α-cristobalite SiO2(101) with 4.9 single silanols per nm², reaction O-Mn(iPr-amd)* + H2O + H2O → O-Mn(OH)* + HiPr-amd + H2O (co-reactant's ligand exchange; following O-H* + Mn(iPr-amd)2 → O-Mn(iPr-amd)* + HiPr-amd; the grafted Mn is bonded to one O and one OH of the surface; iPr-amd = N,N'-diisopropylacetamidinato), 1.63 nm² cell by transition-state theory on ωB97M-V//r²SCAN+rVV10 (remark: r2SCAN+rVV10 missed its lab check on barriers; a barrierless path may exist; a lower path may exist; the products lie above the transition state) => log10 k (s⁻¹) for barrier crossing from the adsorbed state, 100 °C 4.0, log10 k (s⁻¹) for barrier crossing from the adsorbed state, 200 °C 5.6, log10 k (s⁻¹) for barrier crossing from the adsorbed state, 300 °C 6.6, log10 k (s⁻¹) for barrier crossing from the adsorbed state, 400 °C 7.3
Ge(100) (2×1) surface with two H per dimer, one on each dimer atom, reaction Ge-H* + ZrCl4 → Ge-ZrCl3* + HCl (ligand exchange on a hydrogen-ended surface), slab model with a 1.28 nm² lateral cell by transition-state theory on ωB97M-V//r²SCAN+rVV10 (remark: not checked against measurements; the products lie above the transition state) => log10 k (s⁻¹) for barrier crossing from the adsorbed state, 300 °C -1.0, log10 k (s⁻¹) for barrier crossing from the adsorbed state, 400 °C 1.1